First-principles data

DFT-r2SCAN gives Pca21-phase ZrO2 doped with 6.25% Al and 6.25% Ga (cation-site basis) and containing 3.12% compensating O vacancies (O-site basis) (zero external stress, random alloy modelled by one Zr28Al2Ga2O62 SQS) (remark: not checked against measurements; the polar phase is strongly distorted) a lattice constant a of 5.282 Å, a lattice constant b of 5.045 Å and a lattice constant c of 5.081 Å.
transition-state theory on optB88-vdW//r²SCAN+rVV10 gives the reaction [C6H15O3Si]* + Hf(NEtMe)4 → NEtMe* + [C6H15O3Si]Hf(NEtMe)3* (Hf(NEtMe)4 = tetrakis(ethylmethylamido)hafnium) at a full inhibitor layer of trimethoxy(propyl)silane (bound by Si(nPr)(OMe)3 → SiC6H15O3* + ½ H2; 1.9 per nm²) on clean ruthenium (0001) surface (1.57 nm² supercell, gas pressure 10 Pa) (remark: not checked against measurements; with estimated vibrations) a log10 of the net rate per site in s⁻¹, ignoring competing reactions (150 °C) of -25.8, a log10 of the net rate per site in s⁻¹, ignoring competing reactions (250 °C) of -22.2 and a log10 of the net rate per site in s⁻¹, ignoring competing reactions (350 °C) of -19.7.
DFT-r2SCAN gives an O atom (bonded to 2 Ga and 1 Zn; 3.36 Å from the defect) at interstitial H (charge -1; as H on metal; nearest metals Zn at 1.8 Å, In at 2.0 Å, Zn at 2.1 Å, Ga at 3.1 Å and Ga at 3.4 Å) in amorphous InGaZnO4 (cooled at 3 K/ps) (remark: not checked against measurements; a learned potential made the glass; usually not the lowest form at this charge; includes a lasting rearrangement of the glass; without the cell's charged background, about 0.2 eV higher per unit of positive charge; with the core hole its sign may differ) an initial-state O 1s binding-energy shift (relative to its element's mean in the defect-free film) of 0.04 eV and an initial-state O 1s binding-energy shift (relative to the same atom without the defect) of 0.02 eV.
r²SCAN+rVV10 predicts that a cluster of 4 Bi atoms on the bare AlN(10-10) surface (best structure from the search, no reaction with the substrate) (remark: this method missed its lab check) has a binding energy per atom against isolated adatoms (positive if bound) of 0.83 eV, an energy to detach one atom as an isolated adatom of 1.39 eV, a binding energy per atom against free atoms (positive if bound) of 2.85 eV and an energy to split into adsorbed clusters of 2 and 2 atoms of 0.73 eV.
ωB97M-V//r²SCAN+rVV10 predicts that the reaction ZrBr4* → Zr vacancy + ZrBr4(g) at a top Zr atom (originally bonded to already come out onto the surface, 6.4 Å from its site, and has 6 F) on fluorinated m-ZrO2(-111) with 18.0 F/nm² (rebuilt surface, 1.33 nm² simulation cell) (remark: not checked against measurements; a state may be metastable; includes a rearrangement of the surface; the surface has many rebuilt forms, and lower ones may exist; the surface is metastable, as it has a lower form) has a desorption energy of the etch product of 2.22 eV.
DD-RSH-CAM gives Sr on Zr's site in ZrO2 (Pca21) a transition level above valence band (0/-2) of 1.81 eV and a transition level below conduction band (0/-2) of 4.65 eV.
r²SCAN+rVV10 gives ZrO2 in the polar orthorhombic (Pca2₁) phase with anion-site N (3.12%) and compensating vacancies on 1.56% of the O sites ((111) thin film biaxially strained by 0%, Zr32O61N2 simulation cell, single-domain state, x_1 along the long axis, x_3 along P measured from fluorite) (remark: not checked against measurements) an elastic constant C11 of 375 GPa, an elastic constant C22 of 387 GPa, an elastic constant C33 of 387 GPa, an elastic constant C23 of 131 GPa, an elastic constant C13 of 115 GPa and an elastic constant C12 of 148 GPa.
transition-state theory on rev-vdW-DF2//r²SCAN+rVV10 predicts that the reaction O-H* + HfI4 → O-HfI3* + HI at a full inhibitor layer of acetylacetone (enol) (bound by Hacac + OH* → C5H7O2* + H2O; 3.3 per nm²), less one molecule per cell, on amorphous HfO2 with 6.7 OH per nm² (1.19 nm² cell, gas at 10 Pa) (remark: not checked against measurements; one patch of a glass that a learned potential made; the separated products may be too high; with estimated vibrations) has a Arrhenius activation energy of desorption of the gaseous product (250 °C) of 0.39 eV and a log10 of the rate constant of desorption of the gaseous product in s⁻¹ (250 °C) of 11.7.